Simulation summary

r2SCAN gives Ba3Ru2Sn7 (Cmmm, #65) an unscreened free-carrier plasma energy ħω_p of 2.42 eV, a lowest principal unscreened plasma frequency of 1.84 eV, a first (lowest) plasmon energy of 11.44 eV, a localised surface plasmon Q factor (−ε_1/ε_2) for 633 nm light of 0.14, an opaque-surface solar absorptance α_sol of 44 % and a visible light transmittance of a 10 nm film of 36 %.
r2SCAN gives Y2Rh3Pt (R-3m) an unscreened free-carrier plasma energy ħω_p of 3.64 eV, a first (lowest) plasmon energy of 9.85 eV, a localised surface plasmon Q factor (−ε_1/ε_2) for 633 nm light of 0.35, an opaque-surface solar absorptance α_sol of 35 %, a visible light transmittance of a 10 nm film of 18 % and a width of the energy range where the principal components of Re ε differ in sign of 0.00 eV.
r2SCAN predicts that InGa3Al (C2/m) has an unscreened free-carrier plasma energy ħω_p of 7.31 eV, a lowest principal unscreened plasma frequency of 6.70 eV, a first (lowest) plasmon energy of 13.14 eV, a localised surface plasmon Q factor (−ε_1/ε_2) for 633 nm light of 1.3, an opaque-surface solar absorptance α_sol of 15 % and a visible light transmittance of a 10 nm film of 9 %.
r2SCAN predicts that MnSc2Zn3 (P63/mmc, #194) has an unscreened free-carrier plasma energy ħω_p of 3.94 eV, a lowest principal unscreened plasma frequency of 3.01 eV, a first (lowest) plasmon energy of 13.62 eV, a localised surface plasmon Q factor (−ε_1/ε_2) for 633 nm light of 0.46, an opaque-surface solar absorptance α_sol of 40 % and a visible light transmittance of a 10 nm film of 34 %.
r2SCAN predicts that Au9Mg3Y2 (C222, #21) has an unscreened free-carrier plasma energy ħω_p of 4.50 eV, a lowest principal unscreened plasma frequency of 4.28 eV, a localised surface plasmon Q factor (−ε_1/ε_2) for 633 nm light of 0.37, an opaque-surface solar absorptance α_sol of 34 %, a visible light transmittance of a 10 nm film of 26 % and a width of the energy range where the principal components of Re ε differ in sign of 0.00 eV.
r2SCAN gives AsSnTi (P4/nmm, #129) an unscreened free-carrier plasma energy ħω_p of 5.38 eV, a lowest principal unscreened plasma frequency of 3.76 eV, a first (lowest) plasmon energy of 16.99 eV, an opaque-surface solar absorptance α_sol of 42 %, a visible light transmittance of a 10 nm film of 25 % and a width of the energy range where the principal components of Re ε differ in sign of 0.00 eV.
r2SCAN predicts that AuIn2Mg5 (Pbam, #55) has an unscreened free-carrier plasma energy ħω_p of 5.92 eV, a lowest principal unscreened plasma frequency of 5.56 eV, a first (lowest) plasmon energy of 11.25 eV, a localised surface plasmon Q factor (−ε_1/ε_2) for 633 nm light of 1.4, an opaque-surface solar absorptance α_sol of 18 % and a visible light transmittance of a 10 nm film of 17 %.
r²SCAN+rVV10 gives BaPtBiAs (Cmcm) an unscreened free-carrier plasma energy ħω_p of 3.97 eV, a lowest principal unscreened plasma frequency of 2.74 eV, a first (lowest) plasmon energy of 11.58 eV, an opaque-surface solar absorptance α_sol of 47 %, a visible light transmittance of a 10 nm film of 41 % and a width of the energy range where the principal components of Re ε differ in sign of 0.00 eV.
r²SCAN+rVV10 predicts that OPaTe (P4/nmm, #129) has an unscreened free-carrier plasma energy ħω_p of 1.01 eV, a lowest principal unscreened plasma frequency of 0.80 eV, a first (lowest) plasmon energy of 16.27 eV, an opaque-surface solar absorptance α_sol of 67 %, a visible light transmittance of a 10 nm film of 42 % and a width of the energy range where the principal components of Re ε differ in sign of 0.00 eV.
r2SCAN predicts that HgLi3 (Fm-3m, #225) has an unscreened free-carrier plasma energy ħω_p of 6.80 eV, a first (lowest) plasmon energy of 5.07 eV, a localised surface plasmon Q factor (−ε_1/ε_2) for 633 nm light of 4.5, an opaque-surface solar absorptance α_sol of 14 %, a visible light transmittance of a 10 nm film of 57 % and a ⟨ε_2^inter⟩ (800–2500 nm) of 27.
r2SCAN predicts that In3Pu (Pm-3m, #221) has an unscreened free-carrier plasma energy ħω_p of 2.87 eV, a first (lowest) plasmon energy of 12.21 eV, a localised surface plasmon Q factor (−ε_1/ε_2) for 633 nm light of 0.47, an opaque-surface solar absorptance α_sol of 33 %, a visible light transmittance of a 10 nm film of 17 % and a ⟨ε_2^inter⟩ (800–2500 nm) of 60.
r2SCAN gives BInNb2 (P63/mmc, #194) an unscreened free-carrier plasma energy ħω_p of 2.99 eV, a first (lowest) plasmon energy of 18.47 eV, an opaque-surface solar absorptance α_sol of 49 %, a visible light transmittance of a 10 nm film of 26 %, a width of the energy range where the principal components of Re ε differ in sign of 0.00 eV and a ⟨ε_2^inter⟩ (800–2500 nm) of 31.
r²SCAN+rVV10 predicts that BaIn2Sb (P4mm, #99) has an unscreened free-carrier plasma energy ħω_p of 2.96 eV, a lowest principal unscreened plasma frequency of 0.89 eV, a first (lowest) plasmon energy of 0.68 eV, an onset of interband transitions of 0.77 eV, an optical transparency window width ΔE above the plasmon of 0.09 eV and an opaque-surface solar absorptance α_sol of 51 %.
r2SCAN predicts that Al3Sc4Si (Pmm2, #25) has an unscreened free-carrier plasma energy ħω_p of 3.19 eV, a lowest principal unscreened plasma frequency of 2.47 eV, a first (lowest) plasmon energy of 14.41 eV, an opaque-surface solar absorptance α_sol of 48 %, a visible light transmittance of a 10 nm film of 34 % and a width of the energy range where the principal components of Re ε differ in sign of 0.00 eV.
r2SCAN gives ScHfN2 (P4/mmm) an unscreened free-carrier plasma energy ħω_p of 6.88 eV, a lowest principal unscreened plasma frequency of 6.71 eV, a first (lowest) plasmon energy of 2.53 eV, an optical transparency window width ΔE above the plasmon of 0.44 eV, a localised surface plasmon Q factor (−ε_1/ε_2) for 633 nm light of 6.3 and an opaque-surface solar absorptance α_sol of 24 %.
r2SCAN gives C3CuHf4 (P63/mmc, #194) an unscreened free-carrier plasma energy ħω_p of 3.17 eV, a lowest principal unscreened plasma frequency of 2.74 eV, a first (lowest) plasmon energy of 16.38 eV, an opaque-surface solar absorptance α_sol of 47 %, a visible light transmittance of a 10 nm film of 29 % and a width of the energy range where the principal components of Re ε differ in sign of 0.00 eV.